{"formula": "Al in place of Si at the interface of SiO2 on Si(001), rough model", "case": "1.69×10¹⁴ per cm²", "xc": "DFT (r2SCAN)", "remark": "a nearly equal site gives another shift; an idealized interface; this method failed its lab check", "segregation energy (from the interior of Si) [eV]": -0.93}
{"formula": "WSi2(110)/Si(001) contact with Ge dopant atoms on interfacial Si sites", "case": "2D concentration of 1.12×10¹⁴ atoms per cm²", "xc": "DFT (r2SCAN)", "remark": "an idealized interface; this method failed its lab check", "segregation energy (from the interior of Si) [eV]": -0.11, "segregation energy (from the interior of WSi2) [eV]": -0.87, "partition energy (inside WSi2 less inside Si) [eV]": 0.76, "shift of the electron barrier (doped less clean) [eV]": -0.01}
{"formula": "As substituting for Si at the Mo(110)/4H-SiC(0001) interface", "case": "2D concentration of 1.22×10¹⁴ atoms per cm²", "xc": "hybrid DFT (HSE06)", "remark": "the reference site may not be converged; a lone dopant may differ; an idealized interface; the same calculation in r2SCAN failed its lab check on Si and Ge", "segregation energy (from the interior of 4H-SiC) [eV]": -2.31}
{"formula": "fluorine on an interstitial interface site of a NiSi2(110) film on Si(110)", "case": "2D concentration of 0.8×10¹⁴ atoms per cm²", "xc": "DFT (r2SCAN)", "remark": "another sort of site lies lower; an idealized interface; this method failed its lab check", "segregation energy (from the interior of Si) [eV]": -0.61, "segregation energy (from the interior of NiSi2) [eV]": -1.74, "shift of the electron barrier (doped less clean) [eV]": -0.07}
{"formula": "Tl in place of Ge at the interface of GaAs on Ge(001)", "case": "1.55×10¹⁴ per cm²", "xc": "DFT (r2SCAN)", "segregation energy (from the interior of Ge) [eV]": -0.60}
{"formula": "C49-TiSi2(010)/Si(001) interface with In substituted for Si", "case": "2D concentration of 0.84×10¹⁴ atoms per cm²", "xc": "DFT (r2SCAN)", "remark": "a nearly equal site gives another shift; the contact is strongly strained; an idealized interface; this method failed its lab check", "segregation energy (from the interior of Si) [eV]": -1.18, "segregation energy (from the interior of C49-TiSi2) [eV]": -1.45}
{"formula": "interfacial nitrogen impurity on germanium lattice sites, NiGe(001) on Ge(001)", "case": "2D concentration of 1.03×10¹⁴ atoms per cm²", "xc": "DFT (r2SCAN)", "remark": "another sort of site lies lower; the contact is strongly strained; the reference site may not be converged; an idealized interface; this method failed its lab check", "segregation energy (from the interior of Ge) [eV]": -1.88, "segregation energy (from the interior of NiGe) [eV]": -2.20, "partition energy (inside NiGe less inside Ge) [eV]": 0.32}
{"formula": "C49-TiSi2(021)/Si(110) interface with Ge substituted for Si", "case": "2D concentration of 1.19×10¹⁴ atoms per cm²", "xc": "hybrid DFT (HSE06)", "remark": "the contact is strongly strained; an idealized interface; the same calculation in r2SCAN failed its lab check", "segregation energy (from the interior of Si) [eV]": -0.15, "segregation energy (from the interior of C49-TiSi2) [eV]": -0.37, "partition energy (inside C49-TiSi2 less inside Si) [eV]": 0.22}
{"formula": "Ga- or In-site Si at the In0.5Ga0.5P-on-GaAs(001) interface", "case": "2D concentration of 1.56×10¹⁴ atoms per cm²", "xc": "hybrid DFT (HSE06)", "segregation energy (from the interior of GaAs) [eV]": -0.13, "segregation energy (from the interior of In0.5Ga0.5P) [eV]": 0.11, "partition energy (inside In0.5Ga0.5P less inside GaAs) [eV]": -0.24}
{"formula": "interstitial chlorine segregated at the MoSi2(001)/Si(110) interface", "case": "2D concentration of 0.8×10¹⁴ atoms per cm²", "xc": "DFT (r2SCAN)", "remark": "another sort of site lies lower; the contact is strongly strained; an idealized interface; this method failed its lab check", "segregation energy (from the interior of Si) [eV]": -2.13, "segregation energy (from the interior of MoSi2) [eV]": -6.39}
{"formula": "C-doped type-A NiSi2/Si(111) interface (C on Si site)", "case": "2D concentration of 1.95×10¹⁴ atoms per cm²", "xc": "DFT (r2SCAN)", "remark": "another sort of site lies lower; a lone dopant may differ; an idealized interface; this method failed its lab check", "segregation energy (from the interior of Si) [eV]": -0.12, "segregation energy (from the interior of NiSi2) [eV]": -2.28, "partition energy (inside NiSi2 less inside Si) [eV]": 2.17, "shift of the electron barrier (doped less clean) [eV]": 0.08}
{"formula": "interstitial fluorine segregated at the Er3Si5(11-21)/Si(001) interface", "case": "2D concentration of 0.42×10¹⁴ atoms per cm²", "xc": "DFT (r2SCAN)", "remark": "an idealized interface; this method failed its lab check", "segregation energy (from the interior of Si) [eV]": -2.67, "segregation energy (from the interior of Er3Si5) [eV]": -0.73, "shift of the electron barrier (doped less clean) [eV]": 0.00}